Simulation summary

| compound | symmetry | method | result |
|---|---|---|---|
| LaRh2GeP | I4mm | PBEsol | density of states within about 0.2 eV of the Fermi level 0.600 states/eV per atom; shear modulus (Hill average) 78.22 GPa; Young's modulus (Hill average) 198.8 GPa; elastic constant C11 238.9 GPa; elastic constant C12 97.73 GPa; elastic constant C13 109.1 GPa |
| Zr3Sb | Pm-3m | BEEF-vdW | density of states within about 0.2 eV of the Fermi level 1.393 states/eV per atom; mean Fermi velocity 3.080 10⁵ m/s; Drude plasma energy (mean over directions) 4.614 eV; resistivity times mean free path, ρλ (mean over directions) 8.915 10⁻¹⁶ Ω m² |